R8 Si (space group R-3), (10-11) surface, 19.8 Å film, hydrogen-capped by LAK -> electron affinity (EA) 3.8 eV